DFT results

Compound & Symmetry & Functional & Mean density of states in a window of roughly ±0.2 eV centred on EF [states/eV per atom] \\
\hline
tetragonal In2O2Te & I4/mmm & GGA-PBEsol & 0.202 \\